According to DFT (PBE), hexagonal Na₂PdTe (P6₃/mmc) has a density of 4.81 g/cc, a cohesive energy Ec of 2.63 eV atom⁻¹ and a density of states at the Fermi energy of 0.05 per eV per atom.
At the r2SCAN+rVV10 level, triclinic lithium perchlorate (P-1) shows a density of 2.46 g/cc and a cohesive energy Ec of 3.09 eV atom⁻¹. Experiment gives LiClO4 (orthorhombic, Pnma) a density of 2.43 g/cm³ (293 K).
According to r2SCAN+U, cubic Ba₂GeMoO₆ (Fm-3m) has a density of 6.99 g/cc.
At the r2SCAN+rVV10 level, triclinic TlC₄F (P1) shows a density of 5.38 g/cc, a formation energy ΔEcp relative to the most competing phases of 42 meV/atom, a cohesive energy Ec of 6.27 eV atom⁻¹ and a density of states at the Fermi energy of 0.00 per eV per atom.
At the DFT (r2SCAN) level, monoclinic Cs₂AgCuO₂ (P2₁/c) shows a density of 4.78 g/cc, a formation energy ΔEcp relative to the most competing phases of 14 meV/atom and a cohesive energy Ec of 3.26 eV atom⁻¹.
At the DFT (r2SCAN) level, monoclinic KTiTaO₅ (P2₁/m) shows a density of 4.82 g/cc and a cohesive energy Ec of 6.51 eV atom⁻¹.
At the r2SCAN+U level, Zn2FeWO6 (P1) shows a density of 7.10 g/cc and a formation energy ΔEcp relative to the most competing phases of 63 meV/atom.
At the DFT (r2SCAN) level, tetragonal BiCu₂BS₄ (I-42m) shows a density of 5.45 g/cc, a formation energy ΔEcp relative to the most competing phases of 61 meV/atom and a cohesive energy Ec of 3.85 eV atom⁻¹.